First-principles data

formula & case & functional & Ir-C distance in the transition state (breaking bond) [Å] & magnitude of the transition state's imaginary frequency (rigid slab) [cm-1] & net Bader charge on the adsorbate in the transition state [e] & zero-point correction to the forward barrier [eV] \\
\hline
reaction IrCp(CO)2* → IrCp(CO)* + CO* on Ir(211) precovered with 7.7 CO per nm² & slab cell with a surface area of 1.82 nm² & rev-vdW-DF2 & 2.42 & 137 & -0.10 & -0.02 \\